Calculated properties

formula & space group & theory & misfit strain ε on Co(0001) (optimal simple match with symmetry preserved) [%] \\
\hline
Mn5Ni2GaSn & P3m1 & r²SCAN & 0.0 \\
Mn6NiZnSn & P3m1 & r²SCAN & 2.3 \\